| compound | symmetry | method | calculated band gap [eV] |
|---|---|---|---|
| In2Al2SSe3 | Pm | LDA | 1.10 |